Computed values

- InGaZnO4 (amorphous), O atom (bonded to 1 Ga and 2 Zn; to 2 Ga and 2 Zn without the defect; 2.00 Å from the defect) at an O vacancy holding one H (charge +1; as H on metal; the missing O was bonded to 1 In, 1 Ga and 2 Zn; nearest metals Ga at 2.0 Å, Zn at 2.2 Å, Zn at 2.4 Å, In at 3.0 Å and Ga at 3.1 Å): LAK on r2SCAN geometries (remark: such values missed their lab check; a learned potential made the glass) ¹⁷O quadrupolar coupling constant C_Q 4.87 MHz